Simulation summary

3R-silver indium oxide
functional: DFT-r2SCAN
remark: doubtful
lattice thermal conductivity perpendicular to the c axis at 300 K: 19.05 W m-1 K-1
c-axis lattice thermal conductivity at 300 K: 26.57 W m-1 K-1